We ran HSE06 on an interstitial Fe atom (Fe_i) in ordered Ga0.75Al0.25P (#215) (alloy with an ordered atomic arrangement) (remark: a lower state may be missing; this method missed its lab check on levels) and found that its E_ZPL (electron capture, initial charge +2) is 1.75 eV, its Franck–Condon relaxation energy on electron trapping by the +2 charge state is 0.15 eV, its ⟨ħω⟩ (e⁻ capture, initial q = +2) is 34 meV, its lower bound on the electron–phonon coupling strength (Huang–Rhys S) for electron capture at defect charge +2 is 4.3, its configuration-coordinate crossing-point barrier for electron capture by the +2 charge state is 4.40 eV and its vertical emission energy for radiative electron capture by the +2 state is 1.61 eV.
When the complex formed by a C antisite on the Si site and a substitutional Mg impurity at the Si site (C_Si–Mg_Si) in 4H-carborundum (4H polytype, charge +1, spin 3/2, on the hexagonal site of Si and the quasi-cubic site of Si, about Cs symmetry, nucleus: C with 3 C at 1.42 to 1.55 Å, part of the defect, 2.71 Å from the atom with the most spin) is calculated with r2SCAN on HSE06 geometries, the spin-up minus spin-down electron count in the atom's Voronoi cell is -0.025 electrons.
When the complex formed by a substitutional Ca impurity at the Hf site and a substitutional W impurity at the Hf site (Ca_Hf–W_Hf) in monoclinic hafnium dioxide (#14) (charge -2, spin 1, about C1 symmetry, nucleus: W with 7 O at 1.97 to 2.21 Å, part of the defect and with the most spin) is calculated with r2SCAN on HSE06 geometries, the spin-up minus spin-down electron count in the atom's Voronoi cell is 1.445 electrons.
When the complex formed by a substitutional Li impurity at the Al site and a missing N atom (Li_Al–v_N) in AlN (aluminium nitride) (spin-1/2 center with charge -2, near-Cs symmetry) is calculated with r2SCAN on HSE06 geometries, the net spin magnetization summed over all Al sites is 0.70 electrons, the net spin magnetization summed over all Li sites is 0.01 electrons and the net spin magnetization summed over all N sites is 0.28 electrons.
We ran PBE0-D3(BJ)/SMD//B3LYP-D4 on Si(NH2)(SiH3)2(NHSiH3) + H3PO4 → SiH3(NH2) + Si(NH2)(SiH3)2(OP(O)(OH)2) in aqueous solution (pure water as a continuum only, non-dissociated solutes at 1 mol/L) (remark: checked against only a few measurements) and found that its G(products) − G(reactants) at 25 °C is -43.7 kJ mol⁻¹.
We ran DD-PBE0 on HSE06 geometries on the complex formed by a substitutional P impurity at the Si site and a substitutional Y impurity at the Zr site (P_Si–Y_Zr) in ZrSiO4 (zirconium(IV) silicate) (#141) (charge +1, spin 1/2, about Cs symmetry, nucleus: Y with 8 O at 2.20 to 2.50 Å, part of the defect, 2.5 Å from the atom with the most spin) and found that its spin-up minus spin-down electron count in the atom's Voronoi cell is -0.005 electrons.
When solid Sc(thd)3 (molecular crystal, space group C2/c, 4 formula units per primitive cell, an ordered model of a disordered crystal) is calculated with r2SCAN-D4//rev-vdW-DF2 (remark: the same calculation in rev-vdW-DF2 missed its lab check on differences between like compounds; melting and decomposition are ignored; this method overstates metal-organics' vapor pressures, on average over tenfold), the vapour pressure at 25 °C expressed as log₁₀(p/Pa) is -3.3, the vapour pressure at 125 °C expressed as log₁₀(p/Pa) is 2.7, the vapour pressure at 175 °C expressed as log₁₀(p/Pa) is 4.6, the vapour pressure at 225 °C expressed as log₁₀(p/Pa) is 6.2 and the sublimation point at 1 Torr is 386 K.
When Ru(cyclo[CH2CHCHCHCHCH]) adsorbed on Ru(0001) precovered with 3.9 CO per nm² (A = 1.02 nm²) is calculated with RPBE//rev-vdW-DF2 (remark: the same calculation in rev-vdW-DF2 missed its lab check on clean surfaces; it binds differently on the clean surface), the ΔΔE_ads vs. clean surface (positive = weaker binding) is -0.08 eV.
We ran r2SCAN+rVV10 on the reaction O-H* + ZrI4 → O-ZrI3* + HI (first ligand exchange) on hydroxylated Al2O3(0001) of the α phase, with 15.3 bridging OH groups per nm² (simulation cell of area 1.37 nm²) and found that its vacuum-aligned highest occupied eigenvalue of the slab in the final state without any gas-phase product is -6.61 eV, its position of the reacted slab's lowest empty electronic state relative to E_vac after release of any product gas is -3.48 eV and its change in slab dipole per cell along the outward normal from before to after the step, once any volatile product has left is -1.36 e Å.
When an In atom (bonded to 6 O at 2.15 to 2.33 Å) in amorphous In-Zn oxide (In:Zn = 5:1) (defect-free, quenched sample 6) is calculated with r2SCAN with semicore states (remark: such values missed their lab check, which had only other elements; a learned potential made the glass), the C_Q(¹¹⁵In) is 100 MHz.
When an H interstitial near the Al2SiO5/GaN(0001) interface (z = 5.0 Å into the a-Al2SiO5 from interface 1, GaN Ga face (0001) against amorphous Al2SiO5, coordination 1 O (q = +1) and 1 Si (q = -1)) is calculated with HISS (remark: one site in one model; a metastable level in HSE06; the H stays a proton, with its electrons on the stack's own atoms; the same calculation in HSE06 missed its lab check), the energy of the 0/-1 transition level relative to the valence-band edge of GaN is 1.47 eV.
When the complex formed by a substitutional In impurity and a substitutional Pt impurity (In_Si–Pt_Si) in Si (elemental silicon) (net spin moment: 0 μB for charge +1, 1 μB for charge 0) is calculated with HSE06, the trap level Et − Ev (+/0) is 0.40 eV and the trap depth Ec − Et (+/0) is 0.74 eV.